Computed values

* gaseous [(TaF5)2]⁻, doublet, anion of: tantalum pentafluoride dimer: ωB97X-D3(BJ) least positive Hirshfeld charge on one Ta atom 0.61 e, most positive Hirshfeld charge on one Ta atom 0.85 e, least positive Hirshfeld charge on one F atom -0.31 e, most positive Hirshfeld charge on one F atom -0.18 e, lowest Hirshfeld spin population on one Ta atom 0.01, highest Hirshfeld spin population on one Ta atom 0.82